{"compound": "Ge1 O6 Sr1 Te1", "space_group": "P312, trigonal", "method": "r²SCAN", "density [g cm⁻³]": 5.25, "energy relative to competing phases [meV/atom]": -62, "E_coh per atom [eV/atom]": 4.74}
{"compound": "lautite (CuAsS)", "experimental value": "CuAsS (lautite, Pna21): density 4.9 g/cm³", "method": "r²SCAN", "density [g cm⁻³]": 4.90, "energy relative to competing phases [meV/atom]": -12, "E_coh per atom [eV/atom]": 3.48, "DOS at E_F [per eV per atom]": 0.02}
{"compound": "In3 N4 Y1", "space_group": "Cm, monoclinic", "method": "r²SCAN", "density [g cm⁻³]": 6.26, "energy relative to competing phases [meV/atom]": 80, "E_coh per atom [eV/atom]": 4.29}
{"compound": "Fe4 Si4 Zr3", "space_group": "Immm, orthorhombic", "method": "r²SCAN", "density [g cm⁻³]": 6.24, "energy relative to competing phases [meV/atom]": 19, "E_coh per atom [eV/atom]": 5.57, "DOS at E_F [per eV per atom]": 0.48}